Simulation summary

DFT (PBEsol) gives GaBN₂ in P3m1 an average electron effective mass of 0.38 m0.
rVV10 predicts that C₆H₆N₄O₂ in P1̄ (-1% (100) biaxial strain) (remark: doubtful) has an average electron effective mass of 3.04 m0.
DFT (PBEsol) gives Mg2AlSbN4 in Pmn21 (+1.5% uniaxial strain along [001], other dimensions held) an average electron effective mass of 0.21 m0.
HSE06+D3(BJ) predicts that C2N4O4S3 in C2/c has an average electron effective mass of 2.98 m0.